Simulation summary

Compound & Space group & Case & Functional & Calculated bandgap energy [eV] & experiment \\
\hline
silicon diselenide (SiSe$_2$) & #72 & -1.5% uniaxial strain along [100] & HSE06+D3 & 2.92 & unstrained SiSe2 (phase not stated): band gap 2.4 eV \\